Compound  Space group  Case  Functional  Remark  Result
In-Zn-O in the amorphous phase (In:Zn at. ratio 1:3)  -  O atom (bonded to 2 In and 2 Zn; 2.59 Å from the defect) at interstitial H (charge -1; as H on metal; nearest metals Zn at 1.7 Å, Zn at 1.7 Å, Zn at 2.5 Å, Zn at 2.7 Å and Zn at 2.8 Å)  r²SCAN  not checked against measurements; a learned potential made the glass; usually not the lowest form at this charge; without the cell's charged background, about 0.2 eV higher per unit of positive charge; with the core hole its sign may differ  initial-state O 1s core-level binding energy shift relative to the O average in the defect-free film -0.08 eV; initial-state O 1s core-level shift (CLS) from the same atom's binding energy in the pristine structure -0.14 eV
the gas-phase reaction Bi(NMe2)3 + NH3 → Bi(NH2)(NMe2)2 + HNMe2  -  -  PBE0-D3(BJ)  -  absolute wavenumber of the transition state's imaginary normal mode 943 cm^-1; TS N-H bond distance (cleaving bond) 1.396 angstrom; TS Bi-N bond distance (cleaving bond) 2.320 angstrom; N-H distance of the forming bond at the TS 1.197 angstrom; Bi-N distance of the forming bond at the TS 2.543 angstrom
the gas-phase dissociative ionization e⁻ + SiF2Br2 → SiFBr2 + F⁺ + 2 e⁻  -  -  ωB97M-V//ωB97X-D3(BJ)  not checked against measurements  thermodynamic threshold energy at 0 K 24.07 eV
polar orthorhombic (Pca21) ZrO2 with Fe on 18.8% of the cation sites and compensating vacancies on 4.69% of the O sites  -  stress-free, one quasi-random Zr26Fe6O61 cell, uniform polarization reversal through the tetragonal structure  r2SCAN+rVV10  includes an atom's hop to another site; an electronic state is unsure  mean anion displacement relative to the cations 0.406 angstrom; effective charge of an anion over its travel -1.98 e
flat, uncovered (010) face of ScSi in the CrB structure, ending in a layer of Sc atoms  -  termination whose next layer down is (Si) at a depth of 0.58 Å, minimal surface unit cell  PBEsol + Boltzmann transport  the same calculation in r2SCAN missed its lab check on pure metals  diffuse scattering fraction 1 - p (0 for specular scattering) 0.038; surface-scattering contribution to the resistivity–thickness product per surface, thick-film limit, averaged over current directions 1.28 μΩ cm nm; resistivity size-effect coefficient per surface, Δρ × t, thick-film limit, transport along [001] 1.35 μΩ cm nm; resistivity size-effect coefficient per surface, Δρ × t, thick-film limit, transport along [100] 1.20 μΩ cm nm; pre-relaxation diffuseness 1 - p of electron scattering (0 if perfectly specular) 0.034; surface-scattering contribution to the resistivity–thickness product per surface, thick-film limit, for fully diffuse scattering (p = 0) 33.87 μΩ cm nm
w-AlN:In with In at 41.7% of cation sites  -  unstressed, one Al28In20N48 SQS, +P to −P along the lowest unconstrained path located, 48 f.u. switched  r2SCAN+rVV10  not checked against measurements  barrier height for polarization switching 95.3 meV per formula unit
amorphous indium gallium zinc oxide with an atomic ratio of In:Ga:Zn = 5:1:6  -  O atom (bonded to 1 Ga and 2 Zn; to 2 In, 1 Ga and 1 Zn without the defect; 2.79 Å from the defect) at an O vacancy (charge +2; the missing O was bonded to 1 In, 1 Ga and 1 Zn; nearest metals Zn at 2.4 Å, Ga at 2.7 Å, In at 2.8 Å, Zn at 3.2 Å and Zn at 3.3 Å)  HSE06 on r2SCAN geometries  such values missed their lab check; a learned potential made the glass  ¹⁷O quadrupole coupling C_Q (eQV_zz/h) 4.22 MHz
a-InGaZnO4 at a low density of 4.75 g/cm³  -  H atom (of a hydroxyl; nearest O at 0.989 and 1.72 Å; its O has Zn at 1.90 Å (which has 4 O), In at 2.15 Å (5 O)) at interstitial H (charge -1; as a hydroxyl; nearest metals Zn at 2.6 Å, In at 2.8 Å, In at 2.8 Å, Zn at 2.9 Å and Zn at 3.1 Å)  r²SCAN  such values missed their lab check, which had only other elements; a learned potential made the glass; it may ionize in a larger cell; metals trap two of the electrons, and in HSE06 such forms are almost never as stable as charge +1  ²H NMR quadrupolar coupling parameter C_Q 0.217 MHz; EFG asymmetry parameter η 0.08
amorphous Si3N4 with 4.3 NH2 and 4.3 NH per nm²  -  reaction N-H* + Hf(MeCp)2Me(OMe) → N-Hf(MeCp)2Me* + MeOH (Hf(MeCp)2Me(OMe) = methoxo(methyl)bis(methylcyclopentadienyl)hafnium) at a full inhibitor layer of acetic acid (bound by AcOH + NH2* → C2H3O2* + NH3; 4.3 per nm²), less one molecule per cell,, 1.16 nm² cell  r2SCAN+rVV10  a spectator ligand has slipped on or left its metal; one patch of a glass that a learned potential made; the slab has a lower form  atoms-in-molecules (AIM) charge of the reacting N atom at the transition state -2.18 e; atoms-in-molecules (AIM) charge of the reacting H atom at the transition state 0.60 e; atoms-in-molecules (AIM) charge of the reacting Hf atom at the transition state 2.33 e; atoms-in-molecules (AIM) charge of the reacting O atom at the transition state -1.25 e
one antimony atom on free-standing monolayer 1H-TaS2 with one tantalum vacancy  -  -  rev-vdW-DF2  not checked against measurements; leaving the opening costs more  barrier to cross the sheet from its most stable binding site 1.23 eV
substitutional F at the Mo site 4.6 Å below the Si-terminated (10-11) surface of hexagonal MoSi2  -  optimized geometry has F off its nominal site  RPBE on rescaled rev-vdW-DF2 geometries  the same calculation in rev-vdW-DF2 missed its lab check on pure metals  substitution energy of F for Mo (F referenced to gas-phase HF minus ½ H2, Mo to solid Mo) 4.03 eV
triclinic HZO  P-1  interstitial Fe atom, ordered alloy  r²SCAN  this charge state isn't settled  iron Bader net charge at a total defect charge of +2 1.17 e; iron Bader net charge at a total defect charge of +1 0.96 e
the gas-phase dissociation IrClBr → IrCl + Br  -  -  r2SCAN-D4//ωB97X-D3(BJ)  not checked against measurements; includes a large, rough spin-orbit shift  bond dissociation energy D_0 3.69 eV
the gas-phase dissociative ionization e⁻ + CS2 → CS⁺ + S + 2 e⁻  -  -  ωB97M-V//ωB97X-D3(BJ)  not checked against measurements  thermodynamic threshold energy at 0 K 16.05 eV
bare Cu2O(111)  -  ordered monolayer of the carboxylic acid C3H6O2 (R-COOH → RCOO* + H*, R = ethyl, H* on a surface anion), 4.84 molecules per nm², 3 per cell  rev-vdW-DF2  not checked against measurements; a non-stoichiometric surface may be more stable; not every molecule is bonded to the surface; protons moved, so the layer isn't quite the equation's product; includes a rearrangement of the surface  average reaction energy per adsorbate (uncoated surface and gas as reference, negative = favourable) -1.41 eV; areal reaction energy ΔE/A (uncoated surface and gas as reference, ΔE < 0 favorable) -6.8 eV/nm²
wet-chemical oxidation of the Ge-Ge bond in a GeH2(GeH3)-GeH3 cluster representing germanium by aqueous HO2⁻  -  one-step oxidation, [etchant] = 1 M, 3 extra explicit H2O  DLPNO-CCSD(T)/CBS//B3LYP-D4 plus ωB97M-V/SMD solvation  this method missed its lab check  Gibbs free energy of the reactant complex relative to the separated reactants at 25 °C 18.9 kJ mol⁻¹; Gibbs energy of the transition state relative to the separated reactants (2 Ge-O bonds form, Ge-Ge breaks, O-O breaks and H transfer, 25 °C) 114.1 kJ/mol; relative free energy of the product complex (PC) at 25 °C, with the sum of the isolated reactants set to zero -323.2 kJ mol⁻¹
the reactant complex of the gas-phase reaction CoCp(CO) + Si(OH)(NH2)3 → CoH(OSi(NH2)3)Cp(CO)  -  triplet; second reactant: a molecular model of a silanol on nitride; surface modeled: silicon nitride  PBE0-D3(BJ)//ωB97X-D3(BJ)  not checked against measurements  ΔH(298 K) relative to separated reactants -64.3 kJ mol⁻¹
second transition state in the aqueous oxidation of the Si-Si bond of SiH(SiH3)2-SiH3 (a cluster model of silicon) by H2O2  -  3 further explicit waters, etchant at 1 mol/L, multistep oxidation; at this point: Si-O forms, Si-Si breaks, O-O breaks and H transfer  B3LYP-D4/C-PCM  -  Si–Si(leaving group) distance 2.452 angstrom; imaginary frequency magnitude 510 cm^-1; interatomic distance r(Si-O) for the developing bond 2.576 angstrom; entering group–reaction centre–leaving group angle 43 deg
conversion of adsorbed Ti(NH2)F2 to adsorbed Ti(HF)(NH)F on the N/Ti-terminated TiN(100) surface  -  -  optB88-vdW//rev-vdW-DF2  the same calculation in rev-vdW-DF2 missed its lab check; only an estimate, as no saddle converged  activation energy (Ea) relative to the adsorbed reactant state 2.32 eV
H-passivated Ge(111)  -  reaction BCl3(g) + H* → BCl2* + HCl(g) (exchange with a surface group; the two bonds swap partners) at a surface Ge atom, A = 1.25 nm² per surface cell  ωB97M-V//r2SCAN+rVV10  not checked against measurements  activation energy with respect to the adsorbed reactant 1.49 eV; energy of the transition state above the separated reactants 1.37 eV; ΔE‡_rev (adsorbed products) 1.04 eV; overall activation energy, largest rise from any state to a later one, with desorption included 1.49 eV
the gas-phase reaction TaCl4(acac) → TaCl3(acac) + Cl  -  acac: acetylacetonato  a collision-limit estimate on ωB97M(2)//PBE0-D3(BJ)  not checked against measurements  upper limit of log10 k∞ (k∞ in s⁻¹) at 200 °C -23.8; upper limit of log10 k∞ (k∞ in s⁻¹) at 300 °C -16.6; upper limit of log10 k∞ (k∞ in s⁻¹) at 400 °C -11.6
cubic carbon  Fd-3m  interstitial Mo atom, chemical potentials referenced to the elemental phases  HSE  a lower state may be missing; not converged with the cell's size; a hybrid suits this metal reservoir poorly; not checked against measurements  defect formation energy with EF halfway between the VBM and CBM 19.11 eV; ground-state defect charge for EF − EV = Eg/2 0.00 e; charge-state +1 formation energy (EF at the VB maximum) 18.30 eV; charge-state 0 formation energy (EF at the VB maximum) 19.11 eV; charge-state -1 formation energy (EF at the VB maximum) 24.01 eV
bixbyite indium(III) oxide  Ia-3  vacancy on the O sublattice adjacent to an interstitial H atom, spin magnetic moments of 1 and 0 μB in charge states +2 and +1, respectively, metastable in charge state +1  HISS  one charge is never the lowest (negative U); the pair isn't bound at some charges; the host also self-traps holes; such values missed their lab check  emission linewidth at 0 K for hole capture by the +1 charge state 0.42 eV
the fcc Rh(111) / 6 atomic planes of rock-salt TiN(001) / fcc Rh(111) junction  -  listed from the bottom up, matched at 16:11:16 surface cells, strained by up to 1.6%, each crystal's close-packed rows turned from the last one's by 4° then 4°, the two leads twinned  GGA-PBEsol  the same calculation in r2SCAN missed its lab check; an idealized interface  Dupré work of adhesion WA between TiN and the Rh beneath it 2.24 J/m^2; interfacial adhesion energy of the top Rh on TiN 2.28 J/m^2
S at the Σ27 (115)[1-10] symmetric tilt grain boundary in fcc Cu  -  on Cu sites, solute coverage 3.01 atoms/nm²  PBEsol + Landauer transport  the same calculation in r2SCAN missed its lab check on pure metals' clean boundaries; may depend on the cell's size; the solute changed the boundary's structure; may not be converged  ΔRA relative to the clean boundary 0.236 fΩ m²; Sharvin-corrected specific resistance 0.358 fΩ m²; mean electron reflectance 28.8 %; G/A (Landauer) 0.8059 ×10¹⁵ S/m²
product complex of the gas-phase ligand exchange Pt(CH3)3Cp + AlH3 → PtH(CH3)3 + AlH2Cp  -  2S+1 = 1  ωB97X-D3(BJ)  -  Pt–C separation for the bond that undergoes scission in the reaction 2.51 angstrom; Pt-C Mayer bond order (bond broken by the reaction) 0.47; Al–H separation for the bond that undergoes scission in the reaction 3.67 angstrom; Al-H Mayer bond order (bond broken by the reaction) 0.00; distance between the Pt and H atoms that become bonded in the reaction 1.54 angstrom; Pt-H Mayer bond order (bond formed by the reaction) 0.85
elementary step (CH3)3CNH* + * → (CH3)3CN* + H* on Mo(111)  -  -  r2SCAN+rVV10//rev-vdW-DF2  not checked against measurements  energy of reaction with all species adsorbed separately -0.17 eV
amorphous SiO2 surface with an OH density of 4.1 nm⁻²  -  WCl5 adsorbed on a full inhibitor layer of (dimethylamino)trimethylsilane (bound by SiMe3(NMe2) + H* → SiC3H9* + C2H7N; 2.8 per nm²), less one molecule per cell,, A = 1.45 nm² per cell  r2SCAN+rVV10  one patch of a glass that a learned potential made; the slab has a lower form  nearest-neighbour distance from the molecule's Cl to surface H 2.59 angstrom; nearest-neighbour distance from the molecule's W to surface O 2.20 angstrom; height of the precursor's W relative to the undisturbed layer's topmost non-H atom -0.5 angstrom; net QTAIM (Bader) charge of the adsorbed species -0.09 e
In-Ga-O in the amorphous phase (In:Ga at. ratio 1:5)  -  Ga atom (bonded to 5 O at 1.87 to 2.03 Å), melt-quench model no. 2, without defects  r²SCAN  such values missed their lab check; a learned potential made the glass  ⁷¹Ga quadrupole coupling constant (C_Q) 9.0 MHz; EFG asymmetry parameter η 0.41
In-Zn-O in the amorphous phase (In:Zn at. ratio 1:2)  -  In atom (bonded to 5 O; 2.43 Å from the defect) at interstitial H (charge -1; as a hydroxyl; nearest metals Zn at 2.4 Å, In at 2.4 Å, In at 2.8 Å, Zn at 3.0 Å and In at 3.0 Å)  HSE06 on r2SCAN geometries  such values missed their lab check, which had only other elements; a learned potential made the glass; it may ionize in a larger cell; metals trap two of the electrons, and in HSE06 such forms are almost never as stable as charge +1  ¹¹⁵In NQCC (C_Q) 244 MHz
oxygen interstitial defect in a-In-Ga-O, In/Ga = 3/1  -  site where the 0 charge state forms a peroxide anion, one O coordinated to three In at 2.13, 2.32 and 2.38 Å, the other to two In at 2.14 and 2.15 Å  HISS  a learned potential made the glass; not checked against measurements, and a related check on crystals missed; a single hole may be bound too weakly; one site in one model; includes a lasting rearrangement of the glass  correlation energy U -0.50 eV
reaction Ru(tmm)(CO)2* → Ru(tmm)(CO)* + CO* on Al-terminated RuAl(100)  -  tmm: trimethylenemethane  harmonic transition-state theory on r2SCAN+rVV10//rev-vdW-DF2  the same calculation in rev-vdW-DF2 missed its lab check on barriers; the barrier may be far too high, as the path may not begin at the reactant's lowest pose  log10 of the site-normalized backward rate constant in s⁻¹ at unit coverages, 300 °C 7.9